Simulation summary

* AmLiS<sub>2</sub> (space group R-3m, No. 166): r2SCAN on-site magnetic moment m_Am 5.87 μ_B, on-site magnetic moment m_S -0.13 μ_B
* Pt<sub>3</sub>RhLa<sub>2</sub>Si<sub>4</sub> (space group P-4m2, No. 115): r2SCAN on-site magnetic moment m_Rh 0.22 μ_B
* FePd6Ag3 (space group P21/m): r2SCAN on-site magnetic moment m_Fe 3.56 μ_B
* RuMn<sub>5</sub>V<sub>4</sub> (space group P4/mmm, No. 123): r2SCAN on-site magnetic moment m_Ru -0.23 μ_B
* Al<sub>8</sub>Fe<sub>4</sub>Hf (space group I4/mmm, No. 139): r2SCAN on-site magnetic moment m_Hf -0.24 μ_B, on-site magnetic moment m_Fe 1.84 μ_B
* Au<sub>4</sub>CeSi<sub>2</sub> (space group Cmmm, No. 65): r2SCAN on-site magnetic moment m_Ce 0.98 μ_B
* PtNi<sub>2</sub>Co (space group Cm, No. 8): r2SCAN on-site magnetic moment m_Co 2.07 μ_B, on-site magnetic moment m_Pt 0.34 μ_B
* SrCoO3 (space group P63/mmc): r2SCAN+U on-site magnetic moment m_Co 0.96 μ_B [observed: SrCoO3 (cubic perovskite, Pm-3m): ordered moment = 2.5 μB (single crystal, for Co, high-pressure synthesis)]
* V<sub>4</sub>Bi<sub>3</sub>EuO<sub>16</sub> (space group P-4m2, No. 115): r2SCAN on-site magnetic moment m_Eu 5.95 μ_B
* CaSr<sub>2</sub>Si<sub>2</sub> (space group P4/mbm, No. 127): r2SCAN on-site magnetic moment m_Sr 0.04 μ_B, on-site magnetic moment m_Ca 0.03 μ_B, on-site magnetic moment m_Si -0.04 μ_B
* GdBa<sub>2</sub>SbO<sub>6</sub> (space group R-3, No. 148): r2SCAN on-site magnetic moment m_Gd 6.83 μ_B
* MoRh2Al8 (space group Immm): r2SCAN on-site magnetic moment m_Mo 0.40 μ_B
* Ni<sub>13</sub>Co<sub>2</sub> (space group P-1, No. 2): r2SCAN on-site magnetic moment m_Co 2.00 μ_B
* nickel(III) phosphate (space group Cmcm, No. 63): r2SCAN+U on-site magnetic moment m_Ni 1.76 μ_B
* UMgBa<sub>3</sub>S<sub>6</sub> (space group R-3c, No. 167): r2SCAN+rVV10 on-site magnetic moment m_U 1.90 μ_B
* Zn<sub>8</sub>Co<sub>4</sub>Ca (space group I4/mmm, No. 139): r2SCAN on-site magnetic moment m_Co 1.53 μ_B
* MgMnPd6 (space group I4mm): r2SCAN on-site magnetic moment m_Mn 4.20 μ_B
* Ni<sub>5</sub>Ti<sub>7</sub>Zr (space group Imm2, No. 44): r2SCAN on-site magnetic moment m_Zr 0.10 μ_B
* MnBi<sub>2</sub>NaO<sub>6</sub> (space group R3, No. 146): r2SCAN+U on-site magnetic moment m_Mn 2.58 μ_B
* IrCu<sub>5</sub>Cl<sub>12</sub> (space group C2/m, No. 12): r2SCAN+U+rVV10 on-site magnetic moment m_Ir 0.07 μ_B
* AlCu<sub>2</sub>Ni<sub>3</sub> (space group P-3m1, No. 164): r2SCAN on-site magnetic moment m_Ni 0.22 μ_B
* MnBe<sub>2</sub>CsCl<sub>8</sub> (space group P-1, No. 2): r2SCAN+U+rVV10 on-site magnetic moment m_Mn 3.90 μ_B
* Na2LiTiF6 (space group P21/c): r2SCAN+U on-site magnetic moment m_Ti 0.71 μ_B
* MnBa<sub>2</sub>O<sub>3</sub>F (space group P4/nmm, No. 129): r2SCAN+U on-site magnetic moment m_Mn 3.42 μ_B
* Co2Ni5Ir (space group Immm): r2SCAN on-site magnetic moment m_Co 2.02 μ_B, on-site magnetic moment m_Ir 0.58 μ_B
* CrPaP<sub>2</sub>O<sub>8</sub> (space group C2/m, No. 12): r2SCAN+U on-site magnetic moment m_Cr 3.18 μ_B, on-site magnetic moment m_Pa 0.82 μ_B
* V<sub>3</sub>CrMg<sub>2</sub>S<sub>8</sub> (space group R-3m, No. 166): r2SCAN on-site magnetic moment m_Cr 2.82 μ_B, on-site magnetic moment m_V 1.76 μ_B
* Hf3IrAl3Ge2 (space group P-62m): r2SCAN on-site magnetic moment m_Hf 0.11 μ_B
* FeMnBaF<sub>7</sub> (space group P2<sub>1</sub>/c, No. 14): r2SCAN+U on-site magnetic moment m_Mn 4.20 μ_B, on-site magnetic moment m_Fe -4.04 μ_B
* LiSrVF6 (space group P-31c): r2SCAN+U on-site magnetic moment m_V 1.54 μ_B
* Ti<sub>3</sub>NaCs<sub>2</sub>F<sub>12</sub> (space group R-3m, No. 166): r2SCAN+U on-site magnetic moment m_Ti 0.70 μ_B
* Ga<sub>7</sub>Fe<sub>5</sub>Y (space group Imm2, No. 44): r2SCAN on-site magnetic moment m_Y -0.10 μ_B